CsOsO4 (I41/a) by r²SCAN (remark: the magnetic order is undecided) => total magnetic moment per atom 0.17 μB per atom